NaGeN [P6₃mc, hexagonal]
functional: PBEsol
formation enthalpy: -0.24 eV atom⁻¹

pyrite-type tin dioxide [Pa3̄, cubic], sheared by +2.25% between the [110] and [001] axes
functional: rigid-ion Morse (force field)
ΔE vs. the undeformed cell: 2.139 meV/atom
shear stress τ: 2.733 GPa

BaAl2SiSe6 [P1]
functional: PBEsol+D3
orientationally averaged effective hole mass (harmonic average): 1.037 m_e

Pt3Ni2Au [P4/mmm]
functional: LDA
remark: doubtful: it includes the strain energy of another functional's geometry
formation enthalpy: 0.00 eV atom⁻¹

TiZrTaSe₆ [P3m1, trigonal], (0001)-plane biaxial strain: -0.75%
functional: r²SCAN+rVV10
lattice parameter a: 3.582 Å
c: 18.56 Å
theoretical density: 6.392 g/cc
mean nearest-neighbour distance: 2.607 Å
shortest Se–neighbor distance in the first coordination shell: 2.557 Å
first-shell Se bond distance (max.): 2.655 Å

Rb₂SrMgBi₂ [P4̄m2, tetragonal]
functional: HSE06
atomic volume: 41.8 Å³/atom

tungsten triselenide [Im3̄, cubic], (001)-plane biaxial strain: -3%
functional: MACE-MPA-0 (machine-learned potential)
remark: without LO-TO splitting
ω_max(Γ): 250 cm^-1

Ta₃Mo₃Al₂C₄ [P3m1, trigonal]
functional: PBEsol
lowest ω_opt(Γ) (< 0 if imaginary): 52.45 cm^-1

MoTi₃CN [Amm2, orthorhombic]
functional: PET-MAD-S 1.6 (machine-learned potential)
formation enthalpy: -0.97 eV atom⁻¹

pseudocubic Si₃P₄ [P4̄3m, cubic]
functional: MACE-MPA-0 (machine-learned potential)
atomic volume: 18.9 Å³/atom

Zr₆CO₂ [P3̄1m, trigonal]
functional: PBEsol
DOS within ~0.2 eV of EF: 0.920 states/eV per atom
GH: 69.12 GPa
Young's modulus (Voigt–Reuss–Hill average): 182.7 GPa
stiffness matrix element C11: 279.5 GPa
stiffness matrix element C12: 120.4 GPa
stiffness matrix element C13: 112.8 GPa

ordered HgS₀.₆₂₅Te₀.₃₇₅ [P3m1, trigonal]
functional: HSE06
theoretical energy band gap: 0.00 eV

AsNO [I2₁2₁2₁, orthorhombic]
functional: HSEsol
theoretical smallest valence-to-conduction band gap at the same k-point: 4.747 eV

Mg2NaInSe4 [Cm]
functional: WC
atomic volume: 28.0 Å³/atom

tricopper silicide [P6₃/mmc, hexagonal]
functional: HSE06
atomic volume: 12.0 Å³/atom

Rb [Im-3m]
functional: HSE06
theoretical energy band gap: 0.00 eV
measured: band gap 0 eV (a metal, no gap)